First-principles data

## wurtzite GaN (P6_3mc, No. 186), complex formed by an oxygen substitutional on nitrogen and an iron substitutional on gallium, charge +1, spin 5/2, about Cs symmetry, nucleus: Ga with 4 N at 1.94 to 1.95 Å, 3.2 Å from the atom with the most spin, mean of 2 alike
DFT-HSE06 results
⁶⁹Ga quadrupolar coupling constant C_Q: -4.39 MHz
quadrupolar asymmetry parameter η_Q: 0.74
Voronoi atomic spin population ρ: 0.011 electrons
atomic s spin population ρ_s (PAW sphere): 0.002 electrons
atomic p spin population ρ_p (PAW sphere): 0.005 electrons
N_d↑ − N_d↓ in the atom's PAW sphere: 0.004 electrons